At the r2SCAN on r2SCAN+rVV10 geometries level, a free-standing (111) slab of polar orthorhombic (Pca21) Hf<sub>0.5</sub>Zr<sub>0.5</sub>O<sub>2</sub> with 4 cation layers (polarization along the c axis, alternating Hf/Zr layers, bare surfaces) (remark: not checked against measurements) shows an energy of the crystal that it was cut from relative to the bulk monoclinic (P21/c) phase of 54.6 meV per cation and a vacuum level at the polarization's positive face minus that at its negative face of -1.51 eV.

At the r2SCAN+rVV10 level, a free-standing cubic (P-43m) ZrO<sub>2</sub>(111) slab with 3 cation layers (symmetry-restricted, without adsorbates) (remark: not checked against measurements) shows an energy of the crystal that it was cut from relative to the bulk monoclinic (P21/c) phase of 88.4 meV per cation.

According to one-shot HSE06 on r2SCAN+rVV10 orbitals and geometries, a free-standing (112) slab of tetragonal (P42/nmc) HfO<sub>2</sub> with 5 cation layers (indexed with a = 3.6 Å, b = 3.6 Å, c = 5.2 Å, no adsorbates, symmetry imposed) (remark: not checked against measurements) has an energy of the crystal that it was cut from relative to the bulk monoclinic (P21/c) phase of 155.5 meV per cation.